Calculated properties

ordered In0.5Al0.5N [P4/mmm, #123] | DFT-PBEsol | elastic modulus C33: 338.7 GPa | elastic modulus C44: 174.8 GPa
rhombohedral BN | DFT (LDA) | elastic modulus C33: 29.92 GPa | elastic modulus C44: 6.44 GPa | Poisson's ratio ν_H in the Hill approximation: 0.220 [observed: BN (cubic, F-43m): Poisson's ratio = 0.121 (298 K, isotropic aggregate average from single-crystal elastic constants)]
ThSbTe [P4/nmm, #129] | DFT-PBEsol | elastic modulus C33: 124.3 GPa | elastic modulus C44: 35.23 GPa | Poisson's ratio ν_H in the Hill approximation: 0.306 | polycrystalline longitudinal sound velocity: 3.675 km s⁻¹ | aggregate shear-wave velocity V_S: 1.942 km s⁻¹ | Debye temperature derived from elastic moduli: 210.7 K
ordered Ta0.25Nb0.75P [R-3m, #166] | DFT-PBEsol | elastic modulus C33: 251.7 GPa | elastic modulus C44: 146.7 GPa | Poisson's ratio ν_H in the Hill approximation: 0.298 | polycrystalline longitudinal sound velocity: 6.298 km s⁻¹ | aggregate shear-wave velocity V_S: 3.376 km s⁻¹ | Debye temperature derived from elastic moduli: 447.1 K
LiAu3O2 [R-3m] | DFT-PBEsol | elastic modulus C33: 101.5 GPa | elastic modulus C44: 8.09 GPa | Poisson's ratio ν_H in the Hill approximation: 0.452 | polycrystalline longitudinal sound velocity: 3.104 km s⁻¹ | aggregate shear-wave velocity V_S: 0.922 km s⁻¹ | Debye temperature derived from elastic moduli: 124.7 K
BaCd2P2 [P-3m1, #164] | DFT-PBE | elastic modulus C33: 90.03 GPa | elastic modulus C44: 29.52 GPa
wurtzite AlN [P63mc] | PBE+D3 | elastic modulus C33: 361.6 GPa | elastic modulus C44: 113.3 GPa [observed: C33 = 389 GPa, C44 = 125 GPa (wurtzite, 298 K)]
ordered Ta0.5Nb0.5N [P-6m2, #187] | DFT-PBE | elastic modulus C33: 797.8 GPa | elastic modulus C44: 226.9 GPa
ordered MgS0.5Se0.5 [P3m1, #156] | DFT-PBE | elastic modulus C33: 75.05 GPa | elastic modulus C44: 16.42 GPa | Poisson's ratio ν_H in the Hill approximation: 0.342 | polycrystalline longitudinal sound velocity: 5.254 km s⁻¹ | aggregate shear-wave velocity V_S: 2.573 km s⁻¹ | Debye temperature derived from elastic moduli: 294.6 K
In2GaN3 [I4/mmm, #139] | DFT-PBEsol | elastic modulus C33: 286.4 GPa | elastic modulus C44: 133.1 GPa | Poisson's ratio ν_H in the Hill approximation: 0.252 | polycrystalline longitudinal sound velocity: 6.374 km s⁻¹ | aggregate shear-wave velocity V_S: 3.669 km s⁻¹ | Debye temperature derived from elastic moduli: 535.0 K
In2BSb3 [I-4m2, #119] | DFT (LDA) | elastic modulus C33: 94.45 GPa | elastic modulus C44: 32.81 GPa
ordered Ti0.5Zr0.5C [P4/mmm, #123] | DFT (r2SCAN) | elastic modulus C33: 492.6 GPa | elastic modulus C44: 172.9 GPa | Poisson's ratio ν_H in the Hill approximation: 0.203 | polycrystalline longitudinal sound velocity: 9.043 km s⁻¹ | aggregate shear-wave velocity V_S: 5.521 km s⁻¹ | Debye temperature derived from elastic moduli: 799.2 K
Sr2HfNbO6 [P4/mmm] | DFT-PBEsol | elastic modulus C33: 373.9 GPa | elastic modulus C44: 64.62 GPa
rhombohedral Bi2Se3 [R-3m] | PBE+D3(BJ) | elastic modulus C33: 45.71 GPa | elastic modulus C44: 28.63 GPa | Poisson's ratio ν_H in the Hill approximation: 0.244
YIn2AlO6 [R3, #146] | DFT-PBEsol | elastic modulus C33: 195.8 GPa | elastic modulus C44: 70.33 GPa | Poisson's ratio ν_H in the Hill approximation: 0.306 | polycrystalline longitudinal sound velocity: 6.452 km s⁻¹ | aggregate shear-wave velocity V_S: 3.413 km s⁻¹ | Debye temperature derived from elastic moduli: 499.4 K
ordered CdSe0.5Te0.5 [R3m, #160] | PBE+D3(BJ) | elastic modulus C33: 71.67 GPa | elastic modulus C44: 11.48 GPa